First-principles data

GaLu electrode on a-Al2O3 by r²SCAN (remark: a learned potential made the glass; this method failed a lab check: effective work function on HfO₂) → effective work function 3.514 eV